Computed values

| Crystal | Symmetry | Case | Functional | Remark | Result | experiment |
|---|---|---|---|---|---|---|
| Y3LuO6 | R3 | +1.2% biaxial strain in the (0001) plane | DFT (PBEsol) | doubtful | mh* (harmonic average over directions) 1.457 m_0 | - |
| β-Mg3As2 | P-3m1 | -2% biaxial strain in the (10-10) plane | DFT (PBE) | - | mh* (harmonic average over directions) 0.178 m_0 | - |
| monoclinic Ge₄SSe₂Te | Pm | +1.2% strain applied along the [100] axis | rev-vdW-DF2 | - | mh* (harmonic average over directions) 0.721 m_0; strain energy Es 0.216 meV per atom; uniaxial stress (tension positive) 0.228 GPa | - |
| monoclinic lithium niobate | C2/m | +1% (001) biaxial strain, out-of-plane dimension fixed | DFT (PBE) | - | mh* (harmonic average over directions) 1.566 m_0 | - |
| 3C-germanium carbide | - | (001) biaxial strain, ε = +3% | DFT (PBEsol) | - | mh* (harmonic average over directions) 0.328 m_0; strain energy Es 22.45 meV per atom; average in-plane stress (tensile positive) 9.761 GPa | - |
| tetragonal Cd₂BaPAs | P4mm | - | r2SCAN meta-GGA | - | mh* (harmonic average over directions) 0.385 m_0 | - |
| orthorhombic MoW₃Se₈ | Pmm2 | (010) biaxial strain, ε = +3% | optB88-vdW | - | mh* (harmonic average over directions) 0.757 m_0 | - |
| zinc blende aluminum antimonide | - | +2.4% (111) biaxial strain, out-of-plane dimension fixed | DFT (PBE) | - | mh* (harmonic average over directions) 0.139 m_0; strain energy Es 12.16 meV per atom; average in-plane stress (tensile positive) 2.642 GPa | unstrained AlSb (F-43m): hole mass = 0.4 m_e (mean value) |
| trigonal SnCd₅S₂Se₄ | P3m1 | - | PBE+D3 | doubtful | mh* (harmonic average over directions) 1.860 m_0 | - |
| trigonal InGa₂P₃ | P3m1 | - | r2SCAN meta-GGA | - | mh* (harmonic average over directions) 0.234 m_0 | - |
| trigonal Ga₂Tl₂SSe₃ | P3m1 | - | r2SCAN+D3(BJ)-ATM | - | mh* (harmonic average over directions) 0.187 m_0 | - |
| orthorhombic Mo₃WS₈ | Pmm2 | (010) biaxial strain, ε = +3% | GFN1-xTB (tight binding) | doubtful: it relaxed to a cell whose proportions differ from the given one's by over 8% | mh* (harmonic average over directions) 0.855 m_0; strain energy Es 18.72 meV per atom; average in-plane stress (tensile positive) 5.418 GPa | - |